YbMg₂Sb₂(0001) in P3̄m1, no. 164, film thickness 14.8 Å
functional: HSE03
remark: 4f levels left out
electron affinity χ: 2.56 eV

BiSbSeTe₂, 2D form
functional: HSE
electron affinity χ: 4.45 eV